{"formula": "amorphous InGaZnO4 cooled from the melt at 270 K/ps", "case": "O atom (of a hydroxyl; neighbours In at 2.17 Å (which has 6 O), In at 2.19 Å (3 O); H at 1.048 Å; 1.05 Å from the defect) at interstitial H (charge -1; as a hydroxyl; nearest metals Ga at 2.2 Å, In at 2.6 Å, In at 2.6 Å, Zn at 2.9 Å and In at 3.4 Å)", "xc": "LAK ΔSCF on r²SCAN geometries", "remark": "a learned potential made the glass; it may ionize in a larger cell; metals trap two of the electrons, and in HSE06 such forms are almost never as stable as charge +1; without the cell's charged background, about 0.2 eV higher per unit of positive charge", "O 1s binding energy relative to the average for oxygen in the defect-free film [eV]": 0.09}